Calculated properties

| compound | space group | method | max. EO coefficient rij [pm/V] | largest EO figure of merit n³r [pm/V] | maximum n³r/ε with ε along the applied field [pm/V] |
|---|---|---|---|---|---|
| LuInO3 | P63cm | r2SCAN | 1.44 | 12.8 | 1.04 |
| SrCu2GeS4 | P3221 | r2SCAN | 0.43 | 7.92 | 0.72 |